DFT results

An O atom (bonded to 1 Si at 1.60 Å and 2 Hf at 2.21 to 2.35 Å; 0.2 Å into the amorphous Hf0.5Zr0.5O2 from the SiO2/Hf0.5Zr0.5O2 interface nearest the channel's upper face) in a stack of Hf0.5Zr0.5O2/SiO2 on Si(001) was studied in HSE06 ΔSCF (remark: atoms' shifts narrowly missed their lab check; one small model of the interface; includes this model's interface dipole), where its core-level O 1s binding-energy shift (relative to the mean line inside the amorphous SiO2 on the channel's upper face) equals -0.88 eV.

Within r2SCAN ΔSCF, Cl on S's site next to O on S's site in 2H-MoS2 (P63/mmc) (2H polytype, at the measured lattice, charge +1, atom: O with 3 Mo at 2.05 Å, part of the defect) (remark: such values missed their lab check) is found to have a core-level O 1s binding-energy shift (relative to O on S's site at charge 0) of 0.58 eV, an initial-state part of the O 1s shift (relative to O on S's site at charge 0) of 0.55 eV and a final-state (screening) part of the O 1s shift (relative to O on S's site at charge 0) of 0.03 eV.